Computed values

Within HSE06, YSc2PtGa3Ge2 (Amm2) (remark: doubtful: it includes the strain energy of another functional's geometry) is found to have an energy of formation of -0.90 eV/atom.

AlIn2MgSn2 (Ibam) was studied in vdW-DF3-opt1 (remark: doubtful: it includes the strain energy of another functional's geometry), where its energy of formation equals -0.01 eV/atom.